low-density amorphous InGaZnO4 (5.53 g/cm³), O atom (bonded to 2 Ga and 1 Zn at 1.86 to 1.90 Å), defect-free, quenched sample 6 / r2SCAN with semicore states (remark: such values missed their lab check; a learned potential made the glass) / ¹⁷O quadrupole coupling C_Q (eQV_zz/h): 4.77 MHz